Calculated properties

compound; case; theory; remark; lower limit of log10 r_uptake(W(110)) − log10 r_uptake(Si3N4) at 150 °C; lower limit of log10 r_uptake(W(110)) − log10 r_uptake(Si3N4) at 250 °C; lower limit of log10 r_uptake(W(110)) − log10 r_uptake(Si3N4) at 350 °C; upper estimate of log10 of the uptake rate on W(110) relative to Si3N4 at 150 °C; upper estimate of log10 of the uptake rate on W(110) relative to Si3N4 at 250 °C; upper estimate of log10 of the uptake rate on W(110) relative to Si3N4 at 350 °C
pristine W(110) compared with an amorphous Si3N4 surface carrying 4.3 NH2 and 4.3 NH groups per nm²; "initial uptake of Mo(C6H6)2 after the inhibitor aniline (100 Pa; a full layer wherever it stays), precursor supplied at 10 Pa"; transition-state theory on r²SCAN+rVV10 (no better than guessing on published processes); "this method missed its lab check on sticking probabilities; first steps on ideal surfaces, not a film's selectivity; one patch of a glass that a learned potential made; the limits are for a further step that takes 1 s or no time; the slab has a lower form; this approach missed its lab check on selectivity; uptake on Si3N4 may be too low; uptake on W(110) is rough"; 11.0; 9.0; 7.6; 14.7; 11.8; 9.9